DFT results

compound, symmetry, case, theory, calculated bandgap [eV]
ordered Zr0.75Ti0.25O2, No. 121, +1.5% biaxial (001) strain at constant perpendicular cell length, PBE, 3.33
Y2Si3P4O3, No. 113, -, HSE06@PBE, 2.01